DFT results

RbAg5S3 (P4/nbm) by r2SCAN+rVV10 => ΔEf -0.36 eV per atom
Fe3Si2O8 (C2/m) by r2SCAN+U => net magnetization 0.00 μB per atom